Simulation summary

compound & space group & case & theory & formation energy [eV] \\
\hline
TiV$_3$ & Fm-3m, no. 225 & neutral vanadium-on-Ti antisite, supercell of 32 atoms, under vanadium-rich conditions & PET-OMAD-S (machine-learned potential) & -0.03 \\